Calculated properties

Sc₃ZrGa₁₂ (P4/mmm, tetragonal), neutral scandium vacancy (site 1 of 2), pure-element reservoirs, 32-atom supercell / r2SCAN meta-GGA / ΔE_f 2.53 eV